First-principles data

orthorhombic Mn2LaSiN (Cmcm, no. 63)
functional: WC
magnetic moment: 0.00 Bohr magnetons per atom

tetragonal Pt6TaSb (P4/mmm, no. 123)
functional: HSE
lowest zone-center optical phonon frequency (negative if imaginary): 24.70 cm^-1

monoclinic Sc8B2N2Se3S (C2/m, no. 12)
functional: BEEF-vdW
V/N: 16.5 Å^3/atom

brownmillerite In2Sr2O5 (Ima2, no. 46), uniaxial strain ∥ [010]: -1.5%, transverse dimensions constant
functional: HSE
average distance from each atom to its closest neighbor: 2.152 Å
shortest bond length from In to its first coordination sphere: 2.017 Å
distance from indium to the furthest atom in its first coordination sphere: 2.262 Å